Computed values

Within DFT-PBEsol, Ta6Mn4CoPd [I4/mmm] (remark: without LO-TO splitting) is found to have a maximum zone-center phonon frequency (no LO-TO splitting) of 290 cm-1.
Within SevenNet-l3i5 (machine-learned potential), LiAgO2 [C2/c, no. 15] (remark: without LO-TO splitting) is found to have a maximum zone-center phonon frequency (no LO-TO splitting) of 549 cm-1.